Computed values

Q: What does PBEsol give for the (100) surface of GePt<sub>2</sub>Sn (Pmmn, no. 59) (thickness t = 4.0 Å)?
A: The density of states within about 0.2 eV of the Fermi energy is 0.566 states/eV per atom.

Task: estimate the r2SCAN result for the (10-10) surface of Ge<sub>2</sub>Ir<sub>2</sub>LaMg (P-3m1, no. 164) (thickness t = 3.7 Å).
Answer: workfunction 4.6 eV

Task: estimate the PBEsol result for Sc<sub>8</sub>Ta (I4/mmm, no. 139).
Answer: density of states within about 0.4 eV of the Fermi energy 1.481 states/eV per atom

Task: estimate the PBEsol result for the neutral Pd vacancy (4-fold site) in Ge<sub>4</sub>La<sub>2</sub>Pd<sub>3</sub>Zn (P-4m2, no. 115) (supercell size: 30 atoms).
Answer: density of states within about 0.4 eV of the Fermi energy 0.430 states/eV per atom

Q: What does HSE06 give for a neutral H interstitial defect in Bi<sub>2</sub>RuSc<sub>6</sub> (P-62m, no. 189) (27-atom cell, μ<sub>i</sub> = μ<sub>i</sub>(pure element)) (remark: doubtful: it includes the strain energy of another functional's geometry)?
A: The formation energy is -1.0 eV.

Task: estimate the TM result for Sr substituting for Pb (site 1 of 2) in Pb3O4 (Pbam) (1 in 12).
Answer: calculated largest energy gap near the Fermi level 0.684 eV and calculated energy gap between occupied and unoccupied states 0.000 eV
In the lab, undoped Pb3O4 (red lead, P42/mbc) shows a band gap of 2.25 eV.

Q: What does MGGAC give for the (100) surface of Ca<sub>2</sub>Mg<sub>5</sub>Y (I4/mmm, no. 139) (thickness t = 13.3 Å)?
A: The calculated bandgap is 0.0 eV.

Task: estimate the HSEsol result for an In dopant on a Ga site in Ga<sub>2</sub>Rh<sub>3</sub>V (P4/mmm, no. 123) (sublattice concentration 1/8).
Answer: density of states within about 0.4 eV of the Fermi energy 0.390 states/eV per atom